First-principles data

| compound | symmetry | method | remark | result |
|---|---|---|---|---|
| Cu2ZnSiTe2S2 | Fmm2, #42 | r2SCAN meta-GGA | no self-trapped carrier was found | hole self-trapping energy 0.00 eV |
| chalcopyrite CuBSe2 | - | r2SCAN meta-GGA | no self-trapped carrier was found | hole self-trapping energy 0.00 eV |
| Mg4Sb2O9 | P-3c1 | r2SCAN meta-GGA | - | hole self-trapping energy 0.73 eV; STH level depth 1.95 eV |
| PbZrO4 | P2/c, #13 | r2SCAN meta-GGA | - | hole self-trapping energy 0.498 eV; STH level depth 1.42 eV |
| Bi2TiO5 | Pnma, #62 | r2SCAN meta-GGA | - | hole self-trapping energy 0.93 eV; STH level depth 1.38 eV; STH level depth on oxygen 0.00 eV |
| AgIn2SbTe2 | I-4m2, #119 | r2SCAN meta-GGA | no self-trapped carrier was found | hole self-trapping energy 0.00 eV |
| NdGaTe2 | P21/m, #11 | r2SCAN meta-GGA | no self-trapped carrier was found | hole self-trapping energy 0.00 eV |
| In4SeS5 | P3m1, #156 | r2SCAN+rVV10 | - | hole self-trapping energy 0.18 eV; STH level depth 0.67 eV |
| Cd4BeSe5 | I-4, #82 | r2SCAN+rVV10 | no self-trapped carrier was found | hole self-trapping energy 0.00 eV |
| SrCeN2 | R-3m, #166 | r2SCAN meta-GGA | no self-trapped carrier was found | hole self-trapping energy 0.00 eV |
| Li5SbO5 | C2/m, #12 | r2SCAN+rVV10 | - | hole self-trapping energy 0.67 eV; STH level depth 2.14 eV |
| CuInTeS | Cc, #9 | r2SCAN+rVV10 | no self-trapped carrier was found | hole self-trapping energy 0.00 eV |
| CuCd2GaTe4 | I-42m, #121 | r2SCAN+rVV10 | no self-trapped carrier was found | hole self-trapping energy 0.00 eV |
| CuAu-ordered Ga2AsP | - | r2SCAN meta-GGA | no self-trapped carrier was found | hole self-trapping energy 0.00 eV |
| CuZn2GaTe4 | I-42m, #121 | r2SCAN meta-GGA | no self-trapped carrier was found | hole self-trapping energy 0.00 eV |
| CdSiP2 | I-42d | r2SCAN meta-GGA | no self-trapped carrier was found | hole self-trapping energy 0.00 eV |
| Ga4O2(BO4)(BO3) | Pmn21, #31 | r2SCAN meta-GGA | - | hole self-trapping energy 0.977 eV; STH level depth 2.25 eV |
| LaZnPO | P4/nmm, #129 | r2SCAN meta-GGA | no self-trapped carrier was found | hole self-trapping energy 0.00 eV |
| Ag3CuS2 | I41/a, #88 | r2SCAN meta-GGA | no self-trapped carrier was found | hole self-trapping energy 0.00 eV |
| Sc2GeO5 | C2/c, #15 | r2SCAN meta-GGA | - | hole self-trapping energy 1.057 eV; STH level depth 2.48 eV |
| LiHfON | P4/mmm, #123 | r2SCAN+rVV10 | no self-trapped carrier was found | hole self-trapping energy 0.00 eV |
| BiAl(BO3)2 | R-3, #148 | r2SCAN meta-GGA | - | hole self-trapping energy 0.461 eV; STH level depth 1.37 eV |
| AsSe2 | C2/m, #12 | r2SCAN+rVV10 | no self-trapped carrier was found | hole self-trapping energy 0.00 eV |
| zincblende GeSi | F-43m, #216 | r2SCAN+rVV10 | no self-trapped carrier was found | hole self-trapping energy 0.00 eV |
| yttrium nitride | F-43m, #216 | r2SCAN meta-GGA | no self-trapped carrier was found | hole self-trapping energy 0.00 eV |
| SnGeO4 | P2/c | r2SCAN meta-GGA | - | hole self-trapping energy 0.697 eV; STH level depth 1.77 eV |
| Zr3SnO8 | P2, #3 | r2SCAN meta-GGA | - | hole self-trapping energy 0.756 eV; STH level depth 1.97 eV |
| LuBiS3 | R3c, #161 | r2SCAN meta-GGA | no self-trapped carrier was found | hole self-trapping energy 0.00 eV |
| barium zinc oxysulfide | P63mc, #186 | r2SCAN meta-GGA | - | hole self-trapping energy 0.26 eV; STH level depth 0.96 eV |
| CuHg2BSe4 | I-42m, #121 | r2SCAN+rVV10 | no self-trapped carrier was found | hole self-trapping energy 0.00 eV |
| chalcopyrite silver aluminium sulfide | - | r2SCAN+rVV10 | no self-trapped carrier was found | hole self-trapping energy 0.00 eV |
| Rb2PtC2 | P-3m1, #164 | r2SCAN meta-GGA | no self-trapped carrier was found | hole self-trapping energy 0.00 eV |